Simulation summary

[MS-PBEl] InPd5As (P4/mmm): E_form = -0.54 eV atom⁻¹
[MACE-MPA-0 (machine-learned potential)] Cu3AuNi2 (P4/mmm): E_form = 0.05 eV atom⁻¹
[HSE06 hybrid DFT] Al2GaAs3 (R3): E_form = -0.56 eV atom⁻¹
[r2SCAN+rVV10] Co2YSiP (I4mm): E_form = -0.96 eV atom⁻¹
[DFT-LDA] MoTi3N4 (Pmmm) (remark: doubtful: it includes the strain energy of another functional's geometry): E_form = -2.00 eV atom⁻¹
[rev-vdW-DF2] C2GeSi5 (Pmm2): E_form = 0.19 eV atom⁻¹
[PET-OMat-S (machine-learned potential)] Zr2Cu2Si2AsP (P4mm): E_form = -0.67 eV atom⁻¹
[HSE06 hybrid DFT] Ru2La2SiGe (Imma): E_form = -0.89 eV atom⁻¹
[MACE-MPA-0 (machine-learned potential)] GaPd6Nb (P4/mmm): E_form = -0.49 eV atom⁻¹
[MACE-MPA-0 (machine-learned potential)] Al3PdCa2 (R-3m): E_form = -0.53 eV atom⁻¹
[vdW-DF2] magnesium silicon nitride (MgSiN2) (Cm): E_form = -1.11 eV atom⁻¹
[r2SCAN+SOC] Al2Ru2La (I4/mmm): E_form = -0.51 eV atom⁻¹
[r2SCAN meta-GGA] Cu3Zr2Si (R-3m): E_form = -0.38 eV atom⁻¹
[GGA-PBEsol] SiGa (Amm2): E_form = 0.16 eV atom⁻¹
[GGA-PBEsol] CuAl3Ga2O8 (Imm2): E_form = -2.28 eV atom⁻¹
[MACE-MPA-0 (machine-learned potential)] NiLa2As2 (I4/mmm): E_form = -1.02 eV atom⁻¹